When Si: silicon with 1 Cu and 1 Li added, in charge state +1, structure 55c2ae is calculated with PBEsol, the energy difference ΔE with respect to the starting configuration is -1.02 eV.